DFT results

low-density non-crystalline InGaZnO4 (mass density 4.75 g/cm³), O atom (bonded to 2 In and 2 Zn; 3.79 Å from the defect) at an O vacancy (charge 0; the missing O was bonded to 2 In, 1 Ga and 1 Zn; nearest metals Zn at 1.8 Å, Ga at 1.9 Å, In at 2.6 Å, In at 2.6 Å and Ga at 3.3 Å)
functional: r²SCAN
remark: such values missed their lab check; a learned potential made the glass
¹⁷O C_Q: 2.60 MHz
asymmetry parameter of the nuclear quadrupole interaction: 0.39